We ran RPBE on a single Ru adatom on Co(0001) with Pt in a quarter of its top layer (remark: the added element's arrangement is assumed) and found that its adatom–Co bond length (shortest) at the most stable site is 2.38 Å, its perpendicular height over the clean surface's highest atom, in the most favorable site is 1.60 Å, its Bader charge at the lowest-energy site is 0.01 e and its adatom local spin magnetic moment, magnitude, by Hirshfeld analysis at the energetically most favourable site is 2.10 μB.
When the gas-phase dissociative electron attachment e⁻ + LaCl2(NMe2) → LaCl2 + NMe2⁻ is calculated with B2GP-PLYP-D3(BJ)//ωB97X-D3(BJ) (remark: not checked against measurements), the thermochemical threshold E_th(0 K) is 3.26 eV.